Simulation summary

Compound  Space group  System  Theory  Remark  Result
La3Ni2Si3  Cmcm  (001) surface, 7.6 Å film  DFT (LDA)  -  work function 3.95 eV
FePt5  P4/mmm  (110) surface plane, 7.7 Å thick film  DFT (LDA)  doubtful  density of states within about 0.2 eV of the Fermi level 1.252 states/eV per atom